Cd₂Hg₄STe₅ (P3m1), ε_[1-100] = +1%, uniaxial | DFT-LDA | calculated band gap 0.00 eV
RuW₂N₃ (R32) | SCAN | calculated band gap 0.00 eV
Na₂SnGeTe₄ (Fmm2) | r²SCAN+D3(BJ) | calculated band gap 0.52 eV
HSbS₂ (C2/m), +2.4% biaxial strain parallel to (010), zero out-of-plane strain | rVV10 | calculated band gap 1.23 eV